At the r²SCAN level, CrB-type CaSi (-3% uniaxial strain along [010]) shows a DOS near EF (about ±0.2 eV) of 0.336 states/eV per atom and a mean Fermi velocity ⟨vF⟩ of 3.733 10⁵ m/s.

According to GGA-PBEsol, a sheet of PdTa2S3Se3 (+1.2% uniaxial strain in its plane, at right angles to a shortest lattice vector) has a DOS near EF (about ±0.2 eV) of 0.138 states/eV per atom.

According to r²SCAN, intermetallic LaY in P-6m2 (at 8 GPa) has a DOS near EF (about ±0.2 eV) of 1.298 states/eV per atom.

According to PW91, WZrS3Se in P3m1 (at 6 GPa) has a DOS near EF (about ±0.2 eV) of 0.275 states/eV per atom.

At the SCAN level, rock-salt VC in Fm-3m shows a DOS near EF (about ±0.2 eV) of 0.535 states/eV per atom and a mean Fermi velocity ⟨vF⟩ of 4.915 10⁵ m/s.

At the GGA-PBE level, intermetallic TiTa in P3m1 (at 1.5 GPa) shows a DOS near EF (about ±0.2 eV) of 1.412 states/eV per atom.

According to GGA-PBEsol, intermetallic PtAl in Pm-3m (on the lattice of CoAl) has a DOS near EF (about ±0.2 eV) of 0.293 states/eV per atom and a mean Fermi velocity ⟨vF⟩ of 10.50 10⁵ m/s.

According to GGA-PBE, intermetallic Mn3Fe3Sn2 in P4mm has a DOS near EF (about ±0.2 eV) of 0.648 states/eV per atom, a spin polarization P close to the Fermi level of 18.30 % and a maximum site-projected spin moment of 2.191 μ_B.

According to GGA-PBEsol, zirconium molybdenum nitride (ZrMoN2) in P-6m2 has a DOS near EF (about ±0.2 eV) of 0.515 states/eV per atom and a mean Fermi velocity ⟨vF⟩ of 2.710 10⁵ m/s.

According to rev-vdW-DF2, a sheet of TiZrPTe2 has a DOS near EF (about ±0.2 eV) of 0.437 states/eV per atom.

At the DFT-LDA level, GeSi3C3Sn in P3m1 (-0.8% uniaxial strain along [11-20]) shows a DOS near EF (about ±0.2 eV) of 0.135 states/eV per atom.

According to r2SCAN+D4, Ga2Se2Te in R3m has a DOS near EF (about ±0.2 eV) of 0.259 states/eV per atom.